- rhombohedral AlV(BO3)2 (space group R-3, rhombohedral): r²SCAN+U E_f -2.84 eV per atom
- Zn2InN (space group P21/m): r2SCAN net magnetization 0.00 Bohr magnetons per atom
- rhombohedral NiCr2ZrO6 (space group R3, rhombohedral): r²SCAN+U mean atomic volume 10.5 Å³ per atom
- tetragonal Cr2TiNb16VO14 (space group P4/mmm, tetragonal): r2SCAN mean atomic volume 12.9 Å³ per atom
- cubic Ti3VRu4Os4Ge4 (space group P-43m, cubic): PBEsol maximum on-site magnetic moment 0.83 Bohr magnetons, saturation magnetic polarisation Js 0.05 T, abs((N_↑ − N_↓)/(N_↑ + N_↓)) at EF 71 %, energy by which FM order is favored over the best competing order 10 meV per magnetic atom
- Er2TiS5 (space group C2/c): r²SCAN+rVV10 mean atomic volume 19.8 Å³ per atom
- triclinic Au2HfS3 (space group P1, triclinic): r²SCAN+rVV10 net magnetization 0.00 Bohr magnetons per atom
- trigonal Sn2SbO6 (space group P3, trigonal): r²SCAN+rVV10 calculated smallest direct band-gap energy Eg,dir 1.97 eV
- rhombohedral MgFe2Al2GeV2O12 (space group R3, rhombohedral), start: HSE06: G0W0 from HSE06 HSE06+G0W0 band gap 2.17 eV, energy separation between spin-up and spin-down conduction band minima from one-shot GW on HSE06 1.95 eV, VBM spin splitting (G0W0, HSE06 starting point) 1.98 eV
- Mo2N (space group Fd-3m): r2SCAN K0 325 GPa; vs lab value: Mo2N (phase not stated): bulk modulus 301 GPa
- cubic GdBi3O6 (space group Pa-3, cubic): r²SCAN+rVV10 mean atomic volume 17.1 Å³ per atom
- hexagonal CrIrGa (space group P-62m, hexagonal): r2SCAN calculated density 12.28 g/cm3, energy relative to the most stable decomposition products 7 meV/atom, cohesive energy Ec 4.82 eV per atom, density of states at the Fermi energy 0.59 per eV per atom
- In8C (space group Fm-3m): r2SCAN calculated VBM–CBM gap 0.00 eV
- hexagonal MnSc2HfSe6 (space group P63/mcm, hexagonal): r²SCAN+rVV10 E_f -1.47 eV per atom
- tetragonal Ti5Mn4 (space group I4/mmm, tetragonal): PBEsol K0 166 GPa
- Fe8O9(OH)6 (space group P1): r²SCAN+U+rVV10 E_f -1.49 eV per atom
- RbPoO3 (space group Pm-3m): r2SCAN mean atomic volume 15.6 Å³ per atom
- monoclinic Na3VH6 (space group P21/c, monoclinic): r²SCAN+rVV10 E_f -0.21 eV per atom
- monoclinic Sn2OS3 (space group C2/m, monoclinic): r²SCAN+rVV10 calculated density 4.90 g/cm3, energy relative to the most stable decomposition products 65 meV/atom, cohesive energy Ec 3.98 eV per atom
- BiNbReO6 (space group R3), (02-21) surface: r2SCAN surface energy 0.77 J/m2
- tetragonal W2B (space group I4/mcm, tetragonal), (211) surface plane: PBEsol workfunction 4.88 eV
- MnCo3 (space group Immm): r2SCAN mean atomic volume 11.5 Å³ per atom
- trigonal MnS (space group P-3m1, trigonal): r²SCAN+rVV10, by a search for non-collinear orders net moment μ_net with unconstrained spin directions 0.00 μB per formula unit
- rhombohedral LaNiInRuO6 (space group R3, rhombohedral): r²SCAN+U calculated density 7.07 g/cm3, energy relative to the most stable decomposition products 83 meV/atom